Computed values

Compound & Space group & Theory & Result & lab value \\
\hline
RbNaHgSnTe4 & I-4 & HSE06 & theoretical smallest direct gap 1.49 eV & - \\
Li2B4O7 & I41cd & HSE06 & theoretical smallest direct gap 7.83 eV & optical gap = 7.3 eV (absorption edge) \\
Sr$_2$CuO$_2$Cl & R$\bar{3}$m, No. 166 & HSE06+D3 & theoretical smallest direct gap 4.28 eV; theoretical electronic band gap E$_g$ with SOC included 4.20 eV; density 4.13 g/cm3; energy relative to the most stable decomposition products 38 meV/atom & - \\
K3NaGa4O8 & P21/c & HSE06 & theoretical smallest direct gap 4.86 eV & - \\